Calculations on Cs₂SeI₄ (I4/mmm) (under biaxial strain of +3% in the (001) plane) with DD-RSH-CAM yield a theoretical smallest direct gap of 3.781 eV.
With MN15, we obtain for CaMg2NBi (P4/mmm) a theoretical smallest direct gap of 1.648 eV.
With DFT (PBEsol), we obtain for yttrium oxyselenide (P-3m1) (under uniaxial strain of -1% in the [11-20] direction) a theoretical smallest direct gap of 2.318 eV.
Calculations on CsK2RbAu2P2 (Pm) (+2% biaxial strain in the (001) plane) with HSE06 hybrid DFT yield a theoretical smallest direct gap of 1.522 eV, an E(ε) − E(0) of 1.339 meV/atom and an average in-plane stress (σ_xx + σ_yy)/2 (tensile > 0) of 0.329 GPa.